{"compound": "amorphous InGaZnO4 of low density (4.75 g/cm³)", "system": "Zn atom (bonded to 4 O at 1.92 to 2.15 Å), defect-free, quenched sample 7", "method": "HSE06 on r2SCAN geometries", "remark": "such values missed their lab check; a learned potential made the glass", "⁶⁷Zn NQCC (C_Q) [MHz]": 27.5}
{"compound": "a-Ga-Zn-O (cation ratio Ga:Zn = 1:1)", "system": "Zn atom (bonded to 4 O at 1.96 to 2.05 Å), quenched structure 1, no defects", "method": "r2SCAN", "remark": "such values missed their lab check; a learned potential made the glass", "⁶⁷Zn NQCC (C_Q) [MHz]": 20.6, "electric field gradient asymmetry parameter": 0.24}
{"compound": "amorphous oxide with a metal composition of In:Ga:Zn = 2:1:1", "system": "Zn atom (bonded to 5 O; to 4 O without the defect; 3.00 Å from the defect) at an O vacancy holding one H (charge -1; as H on metal; the missing O was bonded to 3 In and 1 Zn; nearest metals Ga at 1.6 Å, In at 1.7 Å, In at 2.4 Å, Zn at 3.0 Å and In at 3.6 Å)", "method": "LAK on r2SCAN geometries", "remark": "such values missed their lab check; a learned potential made the glass; metals trap two of the electrons, and in HSE06 such forms are almost never as stable as charge +1", "⁶⁷Zn NQCC (C_Q) [MHz]": -10.2}
{"compound": "amorphous oxide with a metal composition of In:Ga:Zn = 4:2:3", "system": "Zn atom (bonded to 4 O; 2.10 Å from the defect) at an O vacancy (charge +2; the missing O was bonded to 1 In, 1 Ga and 1 Zn; nearest metals Zn at 2.1 Å, Ga at 2.4 Å, In at 2.5 Å, In at 3.0 Å and Zn at 3.0 Å)", "method": "LAK on r2SCAN geometries", "remark": "such values missed their lab check; a learned potential made the glass", "⁶⁷Zn NQCC (C_Q) [MHz]": -22.8}
{"compound": "amorphous oxide with a metal composition of In:Ga:Zn = 1:3:6", "system": "Zn atom (bonded to 4 O; 2.59 Å from the defect) at interstitial H (charge -1; as a hydroxyl; nearest metals Ga at 2.3 Å, Zn at 2.4 Å, Zn at 2.5 Å, Zn at 2.6 Å and Zn at 2.6 Å)", "method": "r2SCAN", "remark": "such values missed their lab check; a learned potential made the glass; metals trap two of the electrons, and in HSE06 such forms are almost never as stable as charge +1; includes a lasting rearrangement of the glass", "⁶⁷Zn NQCC (C_Q) [MHz]": 21.0, "electric field gradient asymmetry parameter": 0.56}
{"compound": "amorphous oxide with a metal composition of In:Ga:Zn = 5:1:3", "system": "Zn atom (bonded to 4 O; 2.33 Å from the defect) at interstitial H (charge -1; as H on metal; nearest metals In at 1.8 Å, In at 2.1 Å, Zn at 2.3 Å, In at 3.2 Å and In at 3.3 Å)", "method": "HSE06 on r2SCAN geometries", "remark": "such values missed their lab check; a learned potential made the glass; usually not the lowest form at this charge; includes a lasting rearrangement of the glass", "⁶⁷Zn NQCC (C_Q) [MHz]": -25.0}
{"compound": "amorphous oxide with a metal composition of In:Ga:Zn = 1:1:4", "system": "Zn atom (bonded to 4 O; to 5 O without the defect; 2.56 Å from the defect) at an O vacancy (charge +2; the missing O was bonded to 1 Ga and 3 Zn; nearest metals Zn at 2.2 Å, Zn at 2.4 Å, Ga at 2.4 Å, Zn at 2.6 Å and Ga at 3.1 Å)", "method": "r2SCAN", "remark": "such values missed their lab check; a learned potential made the glass", "⁶⁷Zn NQCC (C_Q) [MHz]": 27.4, "electric field gradient asymmetry parameter": 0.53}
{"compound": "a-Ga-Zn-O (cation ratio Ga:Zn = 5:1)", "system": "Zn atom (bonded to 5 O at 1.96 to 2.26 Å), quenched structure 1, no defects", "method": "LAK on r2SCAN geometries", "remark": "such values missed their lab check; a learned potential made the glass", "⁶⁷Zn NQCC (C_Q) [MHz]": 16.1}
{"compound": "amorphous In-Ga-Zn oxide (In:Ga:Zn = 2:3:1)", "system": "Zn atom (bonded to 4 O; 3.22 Å from the defect) at interstitial H (charge -1; as H on metal; nearest metals Zn at 1.6 Å, Ga at 2.6 Å, Ga at 2.7 Å, Ga at 3.1 Å and Ga at 3.1 Å)", "method": "LAK on r2SCAN geometries", "remark": "such values missed their lab check; a learned potential made the glass; usually not the lowest form at this charge", "⁶⁷Zn NQCC (C_Q) [MHz]": -18.2}
{"compound": "amorphous In-Zn oxide (In:Zn = 1:1)", "system": "Zn atom (bonded to 4 O; 3.37 Å from the defect) at an O vacancy holding one H (charge -1; as H on metal; the missing O was bonded to 1 In and 3 Zn; nearest metals Zn at 1.8 Å, Zn at 2.1 Å, In at 2.2 Å, Zn at 2.4 Å and Zn at 3.3 Å)", "method": "r2SCAN", "remark": "such values missed their lab check; a learned potential made the glass; it may ionize in a larger cell; metals trap two of the electrons, and in HSE06 such forms are almost never as stable as charge +1", "⁶⁷Zn NQCC (C_Q) [MHz]": -11.1, "electric field gradient asymmetry parameter": 0.57}
{"compound": "a-In-Zn-O (cation ratio In:Zn = 1:2)", "system": "Zn atom (bonded to 4 O; 3.94 Å from the defect) (the higher in coupling of 2 such) at an O vacancy holding two H (charge +2; as one H on metal and a hydroxyl; the missing O was bonded to 2 In and 2 Zn; nearest metals Zn at 2.0 Å, In at 2.1 Å, In at 2.6 Å, Zn at 3.0 Å and Zn at 3.0 Å)", "method": "LAK on r2SCAN geometries", "remark": "such values missed their lab check; a learned potential made the glass", "⁶⁷Zn NQCC (C_Q) [MHz]": 35.3}
{"compound": "amorphous oxide with a metal composition of In:Ga:Zn = 1:1:2", "system": "Zn atom (bonded to 5 O at 2.00 to 2.25 Å), quenched structure 4, no defects", "method": "r2SCAN with semicore states", "remark": "such values missed their lab check; a learned potential made the glass", "⁶⁷Zn NQCC (C_Q) [MHz]": -9.5}
{"compound": "a-Ga-Zn-O (cation ratio Ga:Zn = 1:5)", "system": "Zn atom (bonded to 4 O; 3.36 Å from the defect) at interstitial H (charge -1; as a hydroxyl; nearest metals Zn at 2.3 Å, Zn at 2.4 Å, Ga at 2.5 Å, Zn at 2.5 Å and Zn at 2.6 Å)", "method": "r2SCAN", "remark": "such values missed their lab check; a learned potential made the glass; it may ionize in a larger cell; metals trap two of the electrons, and in HSE06 such forms are almost never as stable as charge +1; includes a lasting rearrangement of the glass", "⁶⁷Zn NQCC (C_Q) [MHz]": 31.3, "electric field gradient asymmetry parameter": 0.11}
{"compound": "amorphous oxide with a metal composition of In:Ga:Zn = 10:1:1", "system": "Zn atom (neighbours O at 1.91, 1.96, 2.02 and 2.08 Å; nearest metal In at 3.06 Å; 2.66 Å from the defect) at interstitial H (charge +1; as a hydroxyl; nearest metals In at 2.5 Å, In at 2.7 Å, Zn at 2.7 Å, In at 2.9 Å and In at 3.1 Å)", "method": "r2SCAN", "remark": "such values missed their lab check; a learned potential made the glass", "⁶⁷Zn NQCC (C_Q) [MHz]": 36.2, "electric field gradient asymmetry parameter": 0.65}
{"compound": "amorphous oxide with a metal composition of In:Ga:Zn = 5:1:6", "system": "Zn atom (bonded to 4 O; 3.35 Å from the defect) at an O vacancy (charge 0; the missing O was bonded to 1 In, 1 Ga and 1 Zn; nearest metals Zn at 1.5 Å, Ga at 1.7 Å, In at 2.7 Å, Zn at 3.2 Å and Zn at 3.4 Å)", "method": "r2SCAN", "remark": "such values missed their lab check; a learned potential made the glass; it may ionize in a larger cell", "⁶⁷Zn NQCC (C_Q) [MHz]": 21.9, "electric field gradient asymmetry parameter": 0.35}
{"compound": "amorphous In-Ga-Zn oxide (In:Ga:Zn = 2:1:3)", "system": "Zn atom (bonded to 4 O; 2.92 Å from the defect) at interstitial H (charge +1; as a hydroxyl; nearest metals Zn at 2.3 Å, Zn at 2.3 Å, Zn at 2.7 Å, Zn at 2.7 Å and Ga at 2.8 Å)", "method": "r2SCAN", "remark": "such values missed their lab check; a learned potential made the glass", "⁶⁷Zn NQCC (C_Q) [MHz]": -17.6, "electric field gradient asymmetry parameter": 0.60}